First-principles data

We ran PBE+D3(BJ) on rhombohedral magnesium tin nitride (MgSnN2) (R3m) and found that its lowest optical phonon at the zone centre (negative if imaginary) is 109.0 cm⁻¹.
We ran MACE-MPA-0 (machine-learned potential) on Cu3In2ScO6 (C2/m) and found that its lowest optical phonon at the zone centre (negative if imaginary) is 76.14 cm⁻¹.
When cubic GaMo6P (Pm-3) is calculated with PET-OMAD-S (machine-learned potential), the lowest optical phonon at the zone centre (negative if imaginary) is 139.4 cm⁻¹.
When tetragonal NbHf3O8 (I-42m) is calculated with SevenNet-l3i5 (machine-learned potential), the lowest optical phonon at the zone centre (negative if imaginary) is -50.96 cm⁻¹.
We ran DFT (PBE) on elpasolite Cs2LiYCl6 (Fm-3m) and found that its lowest optical phonon at the zone centre (negative if imaginary) is 40.03 cm⁻¹ and its mean electronic relative permittivity is 2.875.
We ran MACE-MPA-0 (machine-learned potential) on orthorhombic In3PNSb (Imm2) and found that its lowest optical phonon at the zone centre (negative if imaginary) is 39.27 cm⁻¹.
We ran DFT (PBEsol) on AlB2-type yttrium disilicide (+3% biaxial strain in the (0001) plane) and found that its lowest optical phonon at the zone centre (negative if imaginary) is 158.2 cm⁻¹.
When tetragonal ZrHf3C4 (P4/mmm) (on the lattice of Hf3TiC4) is calculated with PET-MAD-S 1.6 (machine-learned potential), the lowest optical phonon at the zone centre (negative if imaginary) is 106.8 cm⁻¹.
We ran MACE-MPA-0 (machine-learned potential) on tetragonal TiCeO2S (P4/mmm) and found that its lowest optical phonon at the zone centre (negative if imaginary) is -156.6 cm⁻¹.
When CuAu-ordered Ga2PAs (P-4m2) is calculated with DFT (PBE), the lowest optical phonon at the zone centre (negative if imaginary) is 88.69 cm⁻¹.
When orthorhombic In4PAs3 (Pmm2) is calculated with MACE-MPA-0 (machine-learned potential), the lowest optical phonon at the zone centre (negative if imaginary) is 50.72 cm⁻¹.
When orthorhombic Sc2YN3 (Cmcm) (-1.5% uniaxial strain along [010]) is calculated with DFT (PBE), the lowest optical phonon at the zone centre (negative if imaginary) is -71.20 cm⁻¹.